* alpha-ReO₂: DFT (r2SCAN) DOS at the Fermi level 0.091 per eV per atom
* lead neodymium aluminum oxide (Pb₂NdAl₃O₈) in #224: DFT (r2SCAN) EFG tensor eigenvalue Vzz for Pb -45.3 ×10²¹ V/m², EFG asymmetry (Pb) 0.00, EFG tensor eigenvalue Vzz for Al -1.60 ×10²¹ V/m², EFG asymmetry (Al) 0.41, absolute value of the nuclear quadrupole coupling constant of aluminum 5.67 MHz, max. NQR freq. (Al) 1.65 MHz